Q: What does LAK on r2SCAN geometries give for an O atom (bonded to 3 Ga; 2.92 Å from the defect) at an O vacancy (charge +2; the missing O was bonded to 1 In, 2 Ga and 1 Zn; nearest metals Ga at 2.1 Å, In at 2.2 Å, Ga at 2.3 Å, Zn at 2.4 Å and Ga at 3.6 Å) in non-crystalline InGaZnO4 formed by cooling at 270 kelvin per picosecond (remark: such values missed their lab check; a learned potential made the glass)?
A: The quadrupole coupling C_Q of ¹⁷O is 5.66 MHz.